First-principles data

PBEsol predicts that adsorbed atomic S on the (111) surface of Ni (Fm-3m) (unreconstructed, with the B step (close-packed, with a triangular microfacet), on the vicinal (332) surface with terraces 11.3 Å wide, one S per 7.3 Å of step, with S in the terrace's middle, in an hcp hollow, bonded to 3 Ni of the terrace) has a magnetic moment of S of 0.0 μB.